With r2SCAN+D4, we obtain for HgSi2H6 (P21/c) a lattice energy of 71.9 kJ/mol.